DFT results

GaN (gallium nitride), As on the N site adjacent to Li on the Ga site (As_N–Li_Ga), charge +1, spin 1/2, about C1 symmetry, nucleus: Li with 3 N at 1.89 to 2.06 Å, 1 As at 2.32 Å and 3 Ga at 2.41 to 2.58 Å, part of the defect, 2.32 Å from the atom with the most spin / DD-PBE0 on HSE06 geometries (remark: a lower, rearranged state exists; the sign means little, as η is near 1) / ⁷Li quadrupolar coupling constant CQ: 0.36 MHz